Calculations on Ca4TeO3 [Pm-3m] with PBEsol yield a theoretical band gap of 2.18 eV.